Q: What does DFT-PBEsol give for K2HfRuO6 (potassium hafnium ruthenium oxide) [No. 225] (remark: doubtful)?
A: The GH is 105.4 GPa, the VRH Young's modulus is 263.2 GPa, the elastic tensor component C11 is 386.9 GPa, the elastic tensor component C12 is 68.44 GPa, the elastic tensor component C44 is 79.47 GPa and the VRH Poisson's ratio is 0.249.

Task: estimate the DFT-PBEsol result for Y2PtTe (yttrium platinum telluride) [No. 160] (remark: without LO-TO splitting).
Answer: top zone-centre optical mode 191 cm⁻¹

Q: What does DFT-r2SCAN give for CuLuSe2 (copper lutetium selenide) [No. 156] (on the lattice of CuGaSe2)?
A: The calculated Eg (direct) is 0.811 eV.

Task: estimate the DFT-r2SCAN result for ordered Zr0.5Ti2.5WZn2 [No. 139].
Answer: DOS within ~0.4 eV of EF 0.831 states/eV per atom

Task: estimate the PET-OMat-S (machine-learned potential) result for B5PAs2Sb2 [No. 44].
Answer: average volume per atom 15.1 Å³ per atom

Task: estimate the DFT-PBEsol result for Ru2AlSi (ruthenium aluminum silicide) [No. 225] (+0.5% uniaxial strain along [110]).
Answer: DOS within ~0.2 eV of EF 0.431 states/eV per atom, average band velocity magnitude at EF 6.098 10⁵ m/s, strain-induced change in total energy 0.314 meV/atom and σ (uniaxial, tension positive) 1.591 GPa

Q: What does DFT-HSE06 give for CaGeCl4 [No. 12]?
A: The calculated Eg (direct) is 4.120 eV.

Q: What does MACE-MPA-0 (machine-learned potential) give for Sn3Se2Te [No. 11]?
A: The average volume per atom is 29.3 Å³ per atom.

Task: estimate the DFT-PBEsol result for Cs2NaRhF6 (cesium sodium rhodium fluoride) [No. 225] (+4.5% biaxial strain in the (001) plane).
Answer: static εr 12.3

Q: What does DFT-HSE06 give for Hf3ZrN2S2 [P3m1]?
A: The DOS within ~0.2 eV of EF is 0.341 states/eV per atom.

Task: estimate the PET-OMAD-S (machine-learned potential) result for HfSH2 [No. 160].
Answer: average volume per atom 10.6 Å³ per atom

Task: estimate the r²SCAN+D3(BJ) result for Lu2PbI2 [R-3m] (-2.25% biaxial strain in the (0001) plane, other dimensions held).
Answer: lowest zone-center optical phonon frequency (negative if imaginary) 58.32 cm⁻¹